DFT results

Q: What does PBEsol + Landauer transport give for the hcp-Ru (21-31) twin boundary (solute: Al) (substituting for Ru, 1.07 solute atoms per nm²) (remark: the same calculation in r2SCAN missed its lab check on pure metals' clean boundaries; may not be converged)?
A: The ΔRA relative to the clean boundary is 0.060 fΩ m², the Sharvin-corrected specific resistance is 0.827 fΩ m², the average reflection probability R is 55.5 % and the areal Landauer conductance is 0.6717 ×10¹⁵ S/m².

Q: What does LAK + Landauer transport give for Cu solute at the Σ5 (310)[001] STGB in bcc Mo (substituting for Mo, 6.37 solute atoms per nm²) (remark: the same calculation in r2SCAN missed its lab check on pure metals' clean boundaries; the solute changed the boundary's structure; may not be converged)?
A: The ΔRA relative to the clean boundary is 0.338 fΩ m², the Sharvin-corrected specific resistance is 1.04 fΩ m², the average reflection probability R is 55.2 % and the areal Landauer conductance is 0.5306 ×10¹⁵ S/m².